bare Ni(111), ordered monolayer of the alkyne C14H26 (R-C≡CH → RCC* + ½ H2, R = dodecyl), 3.85 molecules per nm², 1 per cell / optB88-vdW on rev-vdW-DF2 geometries (remark: not checked against measurements; uncertain by about 0.2 μB) / adsorption-induced change in the spin magnetic moment of the ferromagnetic slab -1.3 μB per molecule